Calculated properties

A substitutional Cr impurity (CrSi) in Si (charge -1, spin 3/2, about C3v symmetry, nucleus: Si with 4 Si at 2.32 to 2.36 Å, 3.8 Å from the atom with the most spin, mean of 3 alike) was studied in DD-PBE0 on HSE06 geometries (remark: the isotropic part lacks core polarization), where its isotropic ²⁹Si hyperfine coupling a equals -3.85 MHz and its axial ²⁹Si hyperfine coupling b (A∥ = a + 2b) equals 0.19 MHz.